Simulation summary

According to HSE06 hybrid DFT, rutile-type CrO<sub>2</sub> has a calculated band gap of 0.00 eV.
According to HSE06 hybrid DFT, a (100)-cut slab of NbPd (film thickness ~9 Å, plane indexed on the ordered lattice, V replacing the outermost Nb atoms) has a calculated band gap of 0.00 eV.
According to HSE06 hybrid DFT, the (101) surface of Zr4GeSi (space group P4/mcc) (4.1 Å film) has a calculated band gap of 0.00 eV.
At the r2SCAN meta-GGA level, Zr<sub>5</sub>TiTa<sub>2</sub>N<sub>2</sub> (space group No. 139) shows a calculated band gap of 0.00 eV.
At the HSE06 hybrid DFT level, the (10-10) surface of La3Pd2CuAl3 (space group P-62m) (18.8 Å film) shows a calculated band gap of 0.00 eV.
According to optB88-vdW, the BaCuMnSe<sub>3</sub>(110) surface (space group No. 63) (11.4 Å thick layer) has a calculated band gap of 0.00 eV.
According to HSE06 hybrid DFT, the Ba<sub>4</sub>PdCuZn<sub>2</sub>(11-20) surface (space group No. 187) (11.2 Å thick layer) has a calculated band gap of 0.00 eV.
According to HSE06+D3(BJ), a free-standing 2D crystal of AgC<sub>2</sub>S<sub>2</sub>O<sub>6</sub>F<sub>6</sub> (space group No. 2) (1-layer-thick film) has a calculated band gap of 0.00 eV.
At the optB88-vdW level, the RhNiCuGa(110) surface (space group No. 216) (10.2 Å thick layer) shows a calculated band gap of 0.00 eV.
According to DFT (PBEsol), the FeCu<sub>2</sub>Al<sub>4</sub>(101) surface (space group No. 139) (11.5 Å thick layer) has a calculated band gap of 0.00 eV.
According to DFT (PBEsol), the Hg<sub>3</sub>ZnS<sub>4</sub>(010) surface (space group No. 8) (10.1 Å thick layer) has a calculated band gap of 0.84 eV.
According to HSE06 hybrid DFT, Ba<sub>2</sub>LuInO<sub>5</sub> (space group No. 8) has a calculated band gap of 4.08 eV.
At the MS1 level, Ti<sub>2</sub>CoIrAs<sub>2</sub> (space group No. 115) shows a calculated band gap of 1.10 eV.
According to HSE06 hybrid DFT, Hf2Co3Al (space group P63/mmc) has a calculated band gap of 0.00 eV.
According to HSEsol, the V<sub>2</sub>Pt<sub>3</sub>(110) surface (space group No. 139) (3.8 Å thick layer) has a calculated band gap of 0.00 eV.
At the M06 level, Pb<sub>4</sub>CdTe<sub>2</sub>Se<sub>3</sub> (space group No. 8) shows a calculated band gap of 1.43 eV.